Computed values

According to r2SCAN+SOC, p-type conduction in Cu2Al2Te3S (C2) has a (PF/τ)_max (300 K) of 9.9 ×10¹⁰ W/(m K² s), a (PF/τ)_max (600 K) of 31 ×10¹⁰ W/(m K² s) and a (PF/τ)_max (900 K) of 49 ×10¹⁰ W/(m K² s).

At the r2SCAN+SOC level, electron transport in CdGaSbSe (R3m) (remark: The undoped crystal's own electrons and holes change the coefficient by 10 μV/K or more up to 10¹⁸ per cm³ at 900 K, and the second set's often at heavier doping and lower temperature too. Those values hang on the gap, and on giving electrons and holes the same relaxation time. r2SCAN usually makes a gap too narrow. HSE06 gives these bands a gap of 0.74 eV) shows a maximum PF/τ at 600 K with a Seebeck coefficient of at least 100 μV/K in magnitude of 2.6 ×10¹⁰ W/(m K² s).

At the r2SCAN+SOC level, holes in HfOS (P213) shows a (PF/τ)_max (300 K) of 6.7 ×10¹⁰ W/(m K² s), a (PF/τ)_max (600 K) of 22 ×10¹⁰ W/(m K² s) and a (PF/τ)_max (900 K) of 38 ×10¹⁰ W/(m K² s).

At the r2SCAN+SOC level, p-type conduction in BaSr2Sb2 (P-3m1) (remark: The undoped crystal's own electrons and holes change the coefficient by 10 μV/K or more up to 10¹⁸ per cm³ at 900 K, and the second set's often at heavier doping and lower temperature too. Those values hang on the gap, and on giving electrons and holes the same relaxation time. r2SCAN usually makes a gap too narrow. HSE06 gives these bands a gap of 1.58 eV) shows a (PF/τ)_max (300 K) of 10 ×10¹⁰ W/(m K² s), a (PF/τ)_max (600 K) of 19 ×10¹⁰ W/(m K² s) and a (PF/τ)_max (900 K) of 23 ×10¹⁰ W/(m K² s).